3C-carborundum in F-43m, #216, point defect Ru_Si, net spin moment: 1 μB for charge +1, 0 μB for charge 0; hybrid DFT (HSE06) (remark: such barriers missed their lab check, and real ones can be far lower); classical electron-capture energy barrier from the crossing of the configuration-coordinate curves, initial charge +1: 1.53 eV; Marcus barrier for electron capture in charge state +1: 1.56 eV; ΔEb for hole capture, q = 0 (classical, from potential energy curves along the configuration coordinate): 0.38 eV; hole capture barrier from Marcus theory (initial charge state 0): 0.35 eV